DFT results

formula, symmetry, method, a-axis electron effective mass [m0], electron effective mass along c [m0], electron effective mass along [010] [m0]
Ce₂NCl₂F, Ibam, r2SCAN+U, 0.95, 0.96, 6.5